Computed values

Rb4Pd2As3P (Pm) by rev-vdW-DF2 -> ΔH_mix relative to Rb2PdP2 (Cmcm) and Rb2PdAs2 (Cmcm) 2.744 meV per atom